First-principles data

[HSE06] 4H-SiC, boron interstitial, spin state with total moment 0 μB for defect charge +3 and 1 μB for defect charge +2, metastable form of the defect at charge +2: ε(+2/+3) − Ev = 1.44 eV, Ec − ε(+2/+3) = 1.70 eV
[r2SCAN + Boltzmann transport with a constant mean free path] CaRhIn [Pnma], r²SCAN geometry, b < a < c setting (remark: this method missed its lab check): 1/(e·abs(mean RH)) at 295 K = 1.96 ×10²² cm⁻³, μH/λ at 295 K (mean free path λ in nm) = 2.10 cm²/Vs
[RPBE + transition-state theory with r2SCAN vibrations] Ni₂Si [Pnma], 0.2 at.% Ni-rich (remark: the same calculation in r2SCAN missed its lab check on diffusion in compounds; a lower path may exist): activation energy for net-transport (non-tracer) diffusion of Si along the c axis at 300 °C = 2.23 eV, log10 of the mass-transport (non-tracer) diffusion coefficient of Si along the c axis in cm²/s at 100 °C = -33.0, log10 of the mass-transport (non-tracer) diffusion coefficient of Si along the c axis in cm²/s at 300 °C = -22.5, log10 of the mass-transport (non-tracer) diffusion coefficient of Si along the c axis in cm²/s at 400 °C = -19.6
[HSE06] near-interfacial V_O defect with one N atom added, a-HfO₂ on a-In₃GaZn₂O₈, within non-crystalline In₃GaZn₂O₈, 0.5 Å from interface no. 1 (remark: one site in one model; the glass itself may hold the carrier; includes a wider rearrangement of the stack; this method missed its lab check): +3/0 CTL referenced to the VBM of amorphous In₃GaZn₂O₈ = 1.49 eV, 0/-1 CTL referenced to the VBM of amorphous In₃GaZn₂O₈ = 1.87 eV
[ωB97M-V//r2SCAN+rVV10] β-PbF₂(111) surface, reaction Pb(OCH3)* + F* → Pb vacancy + PbF(OCH3)(g) at a top Pb atom (originally bonded to 7 F), periodic surface cell, 1.35 nm² in area (remark: not checked against measurements; the vacancy's form may be peculiar to r2SCAN+rVV10): energy cost of releasing the etch product from the surface into the gas phase = 2.78 eV
[ωB97X-D3(BJ)] gaseous MoO(Me-amd), name: (N,N'-dimethylacetamidinato)oxomolybdenum: zero-point vibrational energy = 3.674 eV
[ωB97M-V/C-PCM//B3LYP-D4] strained SiO₂ etching by OH⁻(aq) (ring cluster Si(OH)₂O(SiH₂O), Si-O bond broken at Si(OH)₂-O), 3 additional explicit H₂O, etchant at 1 mol L⁻¹, alternative pathway (associative) rather than the lowest found (remark: this method missed its lab check): Gibbs free energy barrier at 25 °C (largest rise from the reactants or any preceding minimum) = 45.3 kJ/mol
[PW6B95-D3(BJ)//ωB97X-D3(BJ)] gas-phase reaction Hf(CH3O)3Cp + SiH3OH → Hf(OSiH3)(CH3O)3 + CpH, second reactant: a molecular model of a lone silanol, in its smallest model; surface modeled: silica (remark: not checked against measurements): activation enthalpy ΔH‡ at 298 K for the singlet pathway from isolated reactants = 48.5 kJ/mol
[HSE06 on r2SCAN geometries] a-InGaZnO₄ obtained at a quenching rate of 3 K ps⁻¹, Ga atom (bonded to 4 O; 2.90 Å from the defect) at interstitial H (charge -1; as a hydroxyl; nearest metals Ga at 2.4 Å, In at 2.6 Å, Ga at 2.7 Å, Ga at 2.9 Å and Zn at 3.1 Å) (remark: such values missed their lab check; a learned potential made the glass; metals trap two of the electrons, and in HSE06 such forms are almost never as stable as charge +1): nuclear quadrupole coupling constant C_Q of ⁷¹Ga = -17.7 MHz
[HISS] H_i near the interfaces of the Hf₀.₅Zr₀.₅O₂/SiO₂/Si(001) stack, 0.3 Å into the amorphous SiO2 from interface 4, the lower (001) face of Si against SiO2, bonded to 1 O at charge +1, bonded to 1 Si at charge -1 (remark: one site in one model; one charge is only metastable; its depth differs with its charge; the same calculation in HSE06 missed its lab check): 0/-1 CTL with respect to the VBM of Si = -0.19 eV
[CCSD(T)//ωB97X-D3(BJ)] the gas-phase dissociation SiH3(tBu) → SiH2(tBu) + H (remark: not checked against measurements): bond dissociation energy at 0 K = 3.94 eV
[HSE06] monoclinic HfO₂ [P2₁/c], gold interstitial, total magnetic moment 1 μB for q = 0 and 0 μB for q = -1 (remark: one charge is never the lowest (negative U)): ε(−1/0) − Ev = 3.58 eV, Ec − ε(−1/0) = 2.14 eV
[r2SCAN+rVV10//rev-vdW-DF2] PtCl(CO) dissociation into PtCl and CO on the Si-terminated (011) surface of PtSi (lattice axes b < a < c) (remark: the same calculation in rev-vdW-DF2 missed its lab check): intrinsic activation energy of the surface step, from the adsorbed reactant = 1.48 eV
[r²SCAN] Si [Fd-3m], Nb on Si's site at the Frank partial of vacancy type, Burgers vector 1/3⟨111⟩, line along ⟨110⟩, fault plane (111), core structure: 5/7 ring, with every atom fourfold, one defect per 15.4 Å of line: nearest-neighbour distance of Nb in the bulk, charge state 0 = 2.51 Å, Löwdin partial charge of Nb in the bulk for the 0 charge state = 0.60 e, Hirshfeld-projected atomic moment of niobium in the bulk for defect charge 0 = 0.73 Bohr magnetons, defect-induced volume change upon relaxation in the bulk, charge 0 = 10.0 Å³
[HSE06 on r2SCAN+rVV10 geometries] t-Hf₀.₅Zr₀.₅O₂:Gd (P42/nmc) with 6.25% Gd on the cation sublattice and 1.56% charge-compensating V_O on the O sublattice, in-plane cell vectors of the polar phase's (001) plane scaled by +1% biaxial strain, own orientation of lowest energy, one special quasi-random Hf₁₅Zr₁₅Gd₂O₆₃ cell (remark: not checked against measurements; the tetragonal cell is distorted, and is tetragonal only on average; 4f levels left out): theoretical bandgap energy (counting any defect levels) = 5.7 eV
[harmonic transition-state theory on rev-vdW-DF2] reaction Pt(MeCp)(CH3)2* → Pt(MeCp)(CH3)* + CH3* on Pt(111) (remark: this method missed its lab check on barriers): base-10 logarithm of the forward reaction rate constant in s⁻¹ at 200 °C = 5.8, base-10 logarithm of the forward reaction rate constant in s⁻¹ at 300 °C = 7.1, base-10 logarithm of the forward reaction rate constant in s⁻¹ at 400 °C = 8.0, log10 of the backward rate constant in site⁻¹ s⁻¹ at 300 °C and unit coverages = 3.5
[rev-vdW-DF2] reaction Si2H6* → 2 SiH3* on Si-terminated C49-TiSi2(021) (axes a < c < b) (remark: not checked against measurements): energy change of the surface reaction, each species adsorbed on its own = -1.65 eV
[PBE0-D3(BJ)] gas-phase reaction ZrCl3(NHiPr) → ZrCl3 + NHiPr: d_reactant(Zr-N), leaving ligand = 1.972 Å, total Mayer-Wiberg bond order to the leaving ligand = 1.18, relaxed force constant of the bond that breaks = 358 N/m, q_Bader(leaving ligand) in the reactant = -0.46 e, De (frozen fragment geometries) = 427 kJ/mol
[r2SCAN+rVV10] HfSiO₄ glass, reaction Hf-O + HCl → Hf-Cl + H-O of one molecule with one Hf-O bond, attack at the Hf of one HfO7 unit, on a typical 2.16 Å bond whose leaving O is linked to 1 Si and 2 Hf at 91° and 137° to it (remark: a learned potential made the glass; rough, as the saddle's unstable mode wasn't resolved; the attacked bond doesn't fully break): transition-state ΔZPE with respect to the free molecule and the bare glass = 0.04 eV
[GGA-PBEsol] polar orthorhombic (Pca21) HfO2 with Y on 3.12% of the cation sites, Gd on 3.12% of the cation sites and compensating vacancies on 1.56% of the O sites, stress-free, one quasi-random Hf30YGdO63 cell, single domain, axis 1 the long one and 3 along the polarization as counted from fluorite (remark: not checked against measurements): C44 = 85 GPa, C55 = 80 GPa, C66 = 118 GPa
[r2SCAN+rVV10] fluorinated α-Al2O3(0001), with 15.3 bridging F per nm², band of the antisymmetric Al-F stretch of F bonded to two Al (mixed with the motion of the slab's own bonds; skeletal bend at Al bonded to three F and three O; the lower in wavenumber of 2 such; 8 modes per cell), computational cell 1.4 nm² in area (remark: such values missed their lab check in r2SCAN+rVV10; less sure, as it couples to atoms that were held): lower end of the band's harmonic frequency range = 503 cm-1, upper end of the band's harmonic frequency range = 511 cm-1
[scalar-relativistic Hartree-Fock] an isolated pair of neutral P and Cs atoms, lowest electronic state found, relative to the separate atoms (remark: not checked against measurements): pair potential V(r) at r = 2 Å = 5.037 eV, pair potential V(r) at r = 2.2 Å = 3.120 eV, pair potential V(r) at r = 2.4 Å = 1.740 eV, pair potential V(r) at r = 2.6 Å = 0.670 eV
[B3LYP-D4/C-PCM with no outer waters] [Ti(C₄H₄O₆)(OH)₂(H₂O)₂]⁰(aq), distorted octahedral, singlet, ligand bound by 1 alcohol O and 1 carboxyl O, protonated at alcohol O and carboxyl O; ligand, in any protonation state: L-tartrate: internuclear distance between the most positively charged H and the O bonded to it = 0.972 Å, ZPVE = 441.5 kJ/mol, CN_Ti = 6
[r2SCAN + spin-orbit coupling + Boltzmann transport with a constant relaxation time] YNi₄Si [Cmmm], r2SCAN-relaxed structure, c < a < b (remark: the same calculation in r2SCAN missed its lab check on Hall coefficients for a constant mean free path): normal Hall coefficient at 295 K (low field along a, negative for n-type conduction) = 0.314 ×10⁻¹⁰ m³/C, weak-field ordinary Hall coefficient at 295 K with the magnetic field along the b axis = 0.205 ×10⁻¹⁰ m³/C, RH (ordinary, B → 0, B ∥ c, T = 295 K, negative if electron-like) = -0.636 ×10⁻¹⁰ m³/C, directionally averaged low-field Hall coefficient R0 at T = 295 K = -0.039 ×10⁻¹⁰ m³/C